Calculated properties

According to r²SCAN+rVV10, CdIn4P4Se (R3m, no. 160) has a crystallographic density D_x of 4.94 g/cm^3, a formation energy with respect to competing phases of 11 meV atom⁻¹ and an E_coh of 3.30 eV/atom.